First-principles data

We ran DFT (r2SCAN) on GeSi5C2 (Amm2) (at 4.5 GPa) and found that its longest distance from Si to its first shell of neighbours is 2.274 Å and its change in volume is -3.233 %.